CCSD(T)//ωB97X-D3(BJ) run on reaction SiH3F(g) + e⁻ → SiH3⁺(g) + F(g) + 2e⁻ (remark: not checked against measurements) finished: Eth (thermochemical, 0 K) = 14.54 eV
B2GP-PLYP-D3(BJ)//ωB97X-D3(BJ) run on gas-phase dissociative ionization e⁻ + In(NEtMe)2 → In(NEtMe)⁺ + NEtMe + 2 e⁻ (remark: not checked against measurements) finished: Eth (thermochemical, 0 K) = 7.43 eV
B2GP-PLYP-D3(BJ)//ωB97X-D3(BJ) run on reaction SiF2ClI(g) + e⁻ → SiF2Cl⁺(g) + I(g) + 2e⁻ (remark: not checked against measurements) finished: Eth (thermochemical, 0 K) = 11.80 eV
PBE0-D3(BJ)//ωB97X-D3(BJ) run on gas-phase ion-pair dissociation e⁻ + MoOCl(NH2) → MoCl(NH2)⁺ + O⁻ + e⁻ (remark: not checked against measurements; a ground state's spin is unsure) finished: Eth (thermochemical, 0 K) = 12.59 eV
CCSD(T)//ωB97X-D3(BJ) run on gas-phase EI fragmentation pathway POI + e⁻ → PO + I⁺ + 2e⁻ (remark: not checked against measurements) finished: Eth (thermochemical, 0 K) = 12.50 eV
ωB97M-V//ωB97X-D3(BJ) run on reaction TaF(OH)(g) + e⁻ → Ta(OH)⁺(g) + F(g) + 2e⁻ (remark: not checked against measurements; a ground state's spin is unsure) finished: Eth (thermochemical, 0 K) = 13.48 eV
r2SCAN-D4//ωB97X-D3(BJ) run on dissociative electron capture by gaseous IrH(PF3)4 to give Ir(PF3)4⁻ and atomic hydrogen (remark: not checked against measurements) finished: Eth (thermochemical, 0 K) = -0.42 eV
B2GP-PLYP-D3(BJ)//ωB97X-D3(BJ) run on gas-phase EI fragmentation pathway MoO2S + e⁻ → MoO2 + S⁺ + 2e⁻ (remark: not checked against measurements) finished: Eth (thermochemical, 0 K) = 14.74 eV
B2GP-PLYP-D3(BJ)//ωB97X-D3(BJ) run on the gas-phase dissociative ionization e⁻ + SiMe2I2 → SiMeI2⁺ + CH3 + 2 e⁻ (remark: not checked against measurements) finished: Eth (thermochemical, 0 K) = 10.59 eV
PBE0-D3(BJ)//ωB97X-D3(BJ) run on reaction TaHCl(g) + e⁻ → TaH⁺(g) + Cl(g) + 2e⁻ (remark: not checked against measurements; a ground state's spin is unsure) finished: Eth (thermochemical, 0 K) = 12.12 eV
r2SCAN-D4//ωB97X-D3(BJ) run on the gas-phase dissociative electron attachment e⁻ + SiOF → SiF⁻ + O (remark: not checked against measurements) finished: Eth (thermochemical, 0 K) = 4.87 eV
ωB97M-V//ωB97X-D3(BJ) run on gas-phase ion-pair formation e⁻ + MoCp(CO) → MoCp⁻ + CO⁺ + e⁻ (remark: not checked against measurements; a ground state's spin is unsure) finished: Eth (thermochemical, 0 K) = 15.31 eV